First-principles data

intermetallic Sc2Ir [I4/mcm, no. 140] | PET-OMAD-S (machine-learned potential) | energy of formation -0.77 eV per atom
cadmium strontium rhodium oxide (CdSr2RhO5) [Immm, no. 71] | PBEsol | energy of formation -1.68 eV per atom
cobalt copper silver antimonide (Co3Cu2AgSb6) [R-3, no. 148] | PET-OMat-S (machine-learned potential) | energy of formation -0.06 eV per atom
Ge2SnSi3C6 [P1] | r2SCAN+rVV10+SOC | energy of formation 0.49 eV per atom
CaCo2Sn2 [I4/mmm] | r2SCAN | energy of formation -0.09 eV per atom
GeC (germanium carbide) [P-4m2, no. 115] | HSE06 (remark: doubtful: it includes the strain energy of another functional's geometry) | energy of formation 1.08 eV per atom
NbSnS2Se2 [P-3m1, no. 164] | r2SCAN-L (remark: doubtful: it includes the strain energy of another functional's geometry) | energy of formation -0.69 eV per atom
intermetallic Cu4RuAl5 [P4/mmm, no. 123] | PBEsol | energy of formation -0.32 eV per atom